When Bi(Sb) (10-fold site) in Ni5Sb2 [P-1, no. 2] (1/8 substitution) is calculated with r²SCAN, the lattice parameter a is 5.427 Å, the b is 6.095 Å, the unit-cell parameter c is 6.973 Å, the average distance from the impurity site to the 10 nearest atoms is 2.659 Å and the volume change per atom is 1.039 %.